First-principles data

DFT-r2SCAN run on BaNiIn2 (Cmcm) finished: K0 = 47 GPa